Simulation summary

crystal, space group, system, functional, remark, result
cubic Rb2CaPbBr6, #225, -, vdW-DF-cx, doubtful: it includes the strain energy of another functional's geometry, E_form -1.94 eV/atom
rhombohedral Co4ZnSi3, #146, "biaxial ε∥ = -2.4%, (0001) plane", OFR2, -, magnetic moment 0.25 μ_B/atom